With r²SCAN+D3(BJ), we obtain for AsTe in #12 a volume of 26.6 Å³/atom.